Formula & System & Theory & Remark & Binding energy Eb of the oxygen 1s level with respect to the vacuum level of the surface without adsorbates (calibrated to one measured line) [eV] & ΔEB(O 1s) relative to the substrate line [eV] \\
\hline
SiO₂(101) (α-cristobalite, single SiOH: 4.9 nm⁻²) & surface O atom (bonded to Si, and to Sb of the adsorbate; 0.3 Å below the adsorbate-free surface's top heavy atom) beside the adsorbed product of the step O-H* + Sb(OEt)3 → O-Sb(OEt)2* + EtOH, surface coverage 0.61 nm⁻² & PBEsol ΔSCF on r2SCAN+rVV10 geometries & its lab check passed, but had no case like this; the product may have lower forms; less sure, as electrons probably drifted into a level that the hole pulls down & 537.05 & -0.89 \\
monoclinic HfO₂(1̄11) hydroxylated to 2.3 bridged and 2.3 terminal OH groups/nm² & surface O atom (bonded to Hf, and to Co of the adsorbate; accepting an H bond from O; 0.1 Å below the adsorbate-free surface's top heavy atom) beside the adsorbed product of the step O-H* + CoCp2 → O-Co(C5H5)* + CpH, surface coverage 0.76 nm⁻² & HSE06 ΔSCF on r2SCAN+rVV10 geometries & its lab check passed, but had no case like this; the product may have lower forms; less sure, as electrons probably drifted into a level that the hole pulls down & 533.94 & -1.26 \\
hydroxylated (0001) slab of wurtzite ZnO (bridging OH: 5.6 nm⁻²) & surface O atom (bonded to Zn, and to B of the adsorbate; accepting an H bond from O; 0.5 Å above the adsorbate-free surface's top heavy atom) beside intact adsorbed BCl3, surface coverage 0.92 nm⁻² & HSE06 ΔSCF on r2SCAN+rVV10 geometries & its lab check passed, but had no case like this; the slab has an unscreened polarization field; the slab's own field lowers the top's lines by roughly 0.2 eV against the substrate's; at best metastable, as a reacted form is lower; a bond of the surface opens & 533.54 & 0.42 \\
pristine (001) facet of m-ZrO₂ & O atom (in ClMoO2; bonded to Mo, and to Zr of the surface; O-Mo 1.77 Å, O-surface Zr 2.20 Å) of reacted MoO2Cl2 (split into ClMoO2 (on O and Zr) and Cl (on Zr)), surface coverage 0.93 nm⁻² & PBEsol ΔSCF on r2SCAN+rVV10 geometries & its lab check passed, but had no case like this; the surface is metastable, as it has a lower form; other products may be lower & 536.28 & 0.46 \\
a-Al₂O₃ (7.2 OH/nm²) & surface O atom (bonded to 2 Al; 4.9 Å below the adsorbate-free surface's top heavy atom) beside reacted Mo(NtBu)2(NMe2)2 (turned into C12H31MoN4 (with H from the slab, on O)), surface coverage 0.45 nm⁻² & PBEsol ΔSCF on r2SCAN+rVV10 geometries & its lab check passed, but had no case like this; one small patch, and a learned potential made the glass; the surface is metastable, as it has a lower form; other products may be lower & 534.67 & -1.37 \\